Simulation summary

HSE06 ΔSCF on r2SCAN+rVV10 geometries gives an O atom (bonded to Mo) of intact adsorbed MoOCl4 on fluorinated monoclinic HfO2(-111), with 18.3 F per nm² (coverage 0.76 per nm²) (remark: its lab check passed, but had no case like this; the surface is metastable, as it has a lower form) a BE(O 1s) relative to E_vac of the surface prior to adsorption (single-line experimental calibration) of 538.16 eV and a XPS chemical shift of O 1s from the substrate component of 0.21 eV.